DFT results

amorphous In-Ga oxide (In:Ga = 2:1), O atom (bonded to 2 In and 1 Ga; 3.06 Å from the defect) at an O vacancy (charge +2; the missing O was bonded to 2 In and 2 Ga; nearest metals Ga at 2.2 Å, In at 2.6 Å, In at 2.7 Å, Ga at 2.7 Å and Ga at 3.4 Å) by r2SCAN (remark: such values missed their lab check; a learned potential made the glass) → ¹⁷O quadrupole coupling constant (C_Q) 4.42 MHz, electric field gradient asymmetry parameter 0.34
amorphous In-Zn-O with In:Zn = 1:1, O atom (bonded to 2 In and 2 Zn; 3.93 Å from the defect) at interstitial H (charge +1; as a hydroxyl; nearest metals In at 2.5 Å, In at 2.6 Å, In at 2.9 Å, In at 3.2 Å and Zn at 3.2 Å) by r2SCAN (remark: not checked against measurements; a learned potential made the glass; includes a lasting rearrangement of the glass; without the cell's charged background, about 0.2 eV higher per unit of positive charge; with the core hole its sign may differ) → O 1s XPS binding energy shift (initial-state approximation) referenced to the mean of all O sites in the defect-free film 0.50 eV, initial-state chemical shift of the O 1s XPS binding energy from the same atom's defect-free value -0.04 eV
amorphous Si2N2O with 1.7 NH2, 3.4 OH and 3.4 NH per nm², reaction Ge2H6 → Ge2H5* + H* (with the H going to the surface's N or O, opening one of the surface's Si-N bonds), 1.18 nm² cell by r²SCAN+rVV10 (remark: an unconfirmed saddle; one patch of a glass that a learned potential made; the saddle may be that of another motion; the slab has a lower form) → H–N separation at the saddle point for the bond that forms 1.03 Å, Ge–Si separation at the saddle point for the bond that forms 3.54 Å, Ge–H separation at the saddle point for the bond that breaks 2.73 Å, N–Si separation at the saddle point for the bond that breaks 1.88 Å, lower bound on the magnitude of the imaginary vibrational frequency at the transition state 32 cm^-1
the gas-phase reaction RhF6 → RhF5 + F by RPBE//PBE0-D3(BJ) (remark: not checked against measurements) → molar reaction enthalpy at 298 K 248.1 kJ mol⁻¹
hydroxyl-covered (0001) face of alpha-Al2O3 with 15.3 bridged OH groups/nm², band of the O-H stretch of weakly hydrogen-bonded OH bonded to two Al (one mode per cell) at the reacting site after the step O-H* + O-HfCl3* → (O)2HfCl2* + HCl (earlier: HfCl4 binds at O-H and loses Cl as HCl), lateral cell size 1.4 nm² by rev-vdW-DF2 (remark: such values missed their lab check in r2SCAN+rVV10; the product may have lower forms) → harmonic normal-mode frequency 3464 cm^-1
Ru in P63/mmc, #194, triangular Ru_6 adatom clusters on the (0001) surface, unreconstructed, monolayer-high, unfaulted stacking, 6×6 supercell, one with A-type edges (square microfacets) and the other with B-type edges (triangular microfacets) by r²SCAN+rVV10 on rescaled PBEsol geometries (remark: not checked against measurements; includes the corners and the periodic images) → relative energy of the island with A-type edges with respect to the one with B-type edges 876 meV, island energy difference ΔE (A-type minus B-type steps) normalized by the perimeter in atomic spacings 84.3 meV
gaseous AlH2(iBu), name: dihydrido(isobutyl)aluminium by PBE0-D3(BJ)//ωB97X-D3(BJ) (remark: not checked against measurements) → electron affinity E(optimized neutral) − E(optimized anion) 0.34 eV, anion vertical electron detachment energy (VEDE) 0.98 eV
Al(111)/Pca2_1-ZrO2(111)/Al(111) junction in short circuit, 6 cation monolayers, single-domain state, abrupt contacts to face-centred cubic Al strained onto the film, P defined relative to centrosymmetric cubic fluorite by r²SCAN+rVV10 (remark: the same calculation in HSE06 missed its lab check) → Φn (P pointing away from the interface) 0.88 eV, EC − EF at the interface that the polarisation points towards 0.99 eV, φBp at the interface where P points from the electrode into the film 3.53 eV, hole barrier Φh at the interface with positive bound polarization charge 3.41 eV
He + As system (two neutral atoms in free space), lowest potential curve found, separated-atom asymptote set to zero by scalar-relativistic ωB97M-V (remark: not checked against measurements) → energy relative to the separated atoms at R = 0.7 Å 56.83 eV, energy relative to the separated atoms at R = 0.8 Å 34.39 eV, energy relative to the separated atoms at R = 0.9 Å 21.19 eV, energy relative to the separated atoms at R = 1 Å 13.39 eV, energy relative to the separated atoms at R = 1.1 Å 8.759 eV, energy relative to the separated atoms at R = 1.2 Å 5.983 eV
Cu substituting for one Pt atom at a depth of 2.3 Å in Pt(111) by rev-vdW-DF2 → vertical position of Cu above the clean surface's outermost atoms -2.31 Å, distance of Cu from the ideal lattice position 0.01 Å, Cu–Pt nearest-neighbour distance 2.75 Å, Cu Bader charge 0.45 e, maximum host-atom displacement 0.08 Å
β-Si3N4(0001) (6.0 NH2/nm², 6.0 NH/nm²), C atom (bonded to 3 F and C; C-F 1.32 to 1.36 Å, C-C 1.55 Å) of intact adsorbed hexafluoroacetylacetone (enol), 0.67 nm⁻² coverage by r²SCAN+rVV10 (remark: at best metastable, as a reacted form is lower) → height above the topmost non-hydrogen atom of the adsorbate-free surface 2.1 Å
Si-doped polar orthorhombic (Pca2_1) ZrO2 with Si on 3.12% of the cation sites and uncompensated vacancies on 3.12% of the O sites, zero external stress, one Zr31SiO62 SQS supercell, one domain, index 1 for the long axis and 3 for the polar axis, pointing along P relative to fluorite by r2SCAN (remark: not checked against measurements) → piezoelectric strain coefficient d33 -3.8 pm/V, piezoelectric strain coefficient d31 -2.8 pm/V, piezoelectric strain coefficient d32 -1.3 pm/V, piezoelectric strain coefficient d15 -3.1 pm/V, piezoelectric strain coefficient d24 13.3 pm/V, effective thin-film piezoelectric constant d33,f, clamped in plane, along c -5.08 pm/V
a-HfO2 slab with 6.7 surface OH per nm², bis(cyclopentadienyl)dimethylhafnium adsorbed on a full inhibitor layer of (dimethylamino)trimethylsilane (bound by SiMe3(NMe2) + H* → SiC3H9* + C2H7N; 2.5 per nm²), lateral cell area: 1.19 nm² by optB88-vdW//r²SCAN+rVV10 (remark: not checked against measurements; one patch of a glass that a learned potential made) → energy change on adsorption of the intact molecule (negative if bound) -1.01 eV
4H-SiC in P63mc, #186, interstitial cobalt atom (Co_i), spin state with total moment 2 μB for defect charge +1 and 1 μB for defect charge 0, metastable form of the defect at charge 0 by DD-r²SCAN (remark: one charge is never the lowest (negative U); from an extrapolated curve; such values missed their lab check) → E(q = 0, Req of q = +1) − E(q = 0, Req of q = 0) 1.02 eV
gallium interstitial in hydrogenated silicon nitride glass (SiN:H), 20 at.% hydrogen, mean over the most stable site of each cell by HSE06 on r²SCAN geometries (remark: not checked against measurements; the glass is a bond-switching model; the guest binds to a flaw of the glass in some cells) → (3+/+) level relative to the valence band maximum 0.96 eV, (+/0) level relative to the valence band maximum 3.19 eV
O-vacancy defect in a-In-Ga-Zn-O of metal composition In:Ga:Zn = 1:1:4 (atomic), sample #6, 156 atoms by r2SCAN (remark: a learned potential made the glass; not checked against measurements; corrected for the glass's own relaxation) → Em (long-range, from the deepest site), q = +2 1.49 eV
gas-phase reaction SiMe3(OH) → SiMe3 + OH by r²SCAN-D4//PBE0-D3(BJ) (remark: not checked against measurements) → bond dissociation enthalpy at 298 K 522.1 kJ mol⁻¹
complex of one oxygen vacancy and 2 hydrogen atoms near the a-Al2O3/a-InGaZn4O7 interface, in the amorphous Al2O3, 1.9 Å away from interface 1 by HSE06 (remark: one site in one model; a lower structure may be missing; the passivant doesn't stay bonded at the defect; its depth differs with its charge; not checked against measurements) → ΔE_pass relative to H2 molecules, EF at mid-gap of a-InGaZn4O7 (negative = exothermic) -2.09 eV
(Sc, Cl) co-doped rutile TiO2 with 1 Sc replacing Ti and 1 Cl replacing O in 8 formula units, most stable configuration found, fully relaxed cell, monoclinic Cm, parent rutile axes with a ≤ b, monodomain, constant strain, T = 0 K by LDA (remark: the same calculation in r2SCAN+rVV10 missed its lab check; the cell is polar, so this may be a frozen ferroelectric's response; undoped rutile TiO2 comes out much too soft) → mean zero-frequency dielectric permittivity ε(0) 81.1, static dielectric constant along a 100, εb(0) 82.4, static dielectric tensor component εcc 60.5
pristine NiAl (110) facet, surface Al atom (bonded to 6 Ni and 4 Al, and to O of the adsorbate; 0.1 Å above the adsorbate-free surface's top heavy atom; one of 2 alike) beside intact adsorbed CF3COOH, 1.08 nm⁻² coverage by PBEsol ΔSCF on r²SCAN+rVV10 geometries (remark: its lab check passed, but had no case like this) → ΔEB(Al 2p3/2) relative to the substrate line 0.24 eV
clean Cu(111) surface, MoO2Cl2 adsorbed on a full inhibitor layer of butylphosphonic acid (bound by BuPO3H2 → PC4H10O3* + ½ H2; 5.4 per nm²), less one molecule per cell,, lateral cell area: 1.48 nm² by optB88-vdW//r²SCAN+rVV10 (remark: not checked against measurements; the reference layer relaxed to a lower form) → energy change on adsorption of the intact molecule (negative if bound) -0.53 eV
gas-phase reaction Hf(NiPr2)(OMe)3 → Hf(NHiPr)(OMe)3 + propene by transition-state theory on ωB97M-V//PBE0-D3(BJ) (remark: not checked against measurements) → log10 of the high-pressure-limit rate constant in s⁻¹ at 200 °C -18.1, log10 of the high-pressure-limit rate constant in s⁻¹ at 300 °C -12.6, log10 of the high-pressure-limit rate constant in s⁻¹ at 400 °C -8.7
the Sc adatom on Al-terminated L12 Al3Sc(210), ideal cut, lowest-energy termination by r²SCAN + transition-state theory with r²SCAN vibrations (remark: this method missed its lab check on pure metals' adatoms; a lower path may exist; uses lower magnetic states in which it wasn't relaxed; this ideal face wouldn't be stable in equilibrium) → log10 D of the defect itself, not weighted by its concentration, in cm²/s at 300 °C across [001] -19.3
a-InGaZnO (In:Ga:Zn = 4:2:3), O atom (bonded to 2 In and 2 Zn; to 3 In and 1 Zn without the defect; 1.95 Å from the defect) at an O vacancy (charge +2; the missing O was bonded to 2 In and 1 Zn; nearest metals Zn at 2.0 Å, In at 2.4 Å, In at 2.6 Å, In at 3.1 Å and Zn at 3.1 Å) by LAK on r²SCAN geometries (remark: such values missed their lab check; a learned potential made the glass) → ¹⁷O quadrupole coupling constant (C_Q) 2.02 MHz